{"formula": "PbSe", "case": "sheet", "xc": "r2SCAN", "theoretical band gap [eV]": 1.69}
{"formula": "C15 HfZn2", "xc": "PET-MAD-S 1.6 (machine-learned potential)", "remark": "without LO-TO splitting", "top optical phonon [cm⁻¹]": 279}
{"formula": "tetragonal PbTiO3", "sg": "P4mm", "xc": "LDA", "theoretical band gap [eV]": 1.72}
{"formula": "Co2AgCu", "sg": "R3m", "case": "under biaxial strain of +2% in the (0001) plane", "xc": "PBEsol", "volume [Å³ per atom]": 12.6}